r2SCAN meta-GGA predicts that Mo at the Σ9 (221)[1-10] symmetric tilt grain boundary in fcc Cu (1.3 solute atoms per nm²) (remark: this method missed its lab check) has a solute segregation energy from its most stable site in bulk Cu to the most favourable segregation site (negative for exothermic segregation) of -0.20 eV.